Compound, Symmetry, experimental value, Functional, Remark, Result
SnTe, F-43m, SnTe (Fm-3m): band gap = 0.3 eV (0 K), SCAN, doubtful: the gap is so narrow that the bands may be crossed or inverted, calculated lowest direct band-gap energy E_dir 0.794 eV
Ru2CoNiAl4, P4mm, -, GGA-PBEsol, -, atomic volume 12.4 Å3/atom